Calculated properties

Task: estimate the DFT (LDA) result for SnMoTe4 (P-6m2).
Answer: formation energy from the elements -0.09 eV/atom

Task: estimate the DFT-r2SCAN result for CsRbMg₃SiAs₄ (#3).
Answer: cell volume per atom 27.9 A^3/atom

Task: estimate the DFT-HSE06 result for RbZnAlBr₆ (#149) (remark: doubtful).
Answer: orientationally averaged effective hole mass (harmonic average) 1.496 mₑ

Task: estimate the DFT (LDA) result for TaMoB₂ (#38).
Answer: formation energy from the elements -0.72 eV/atom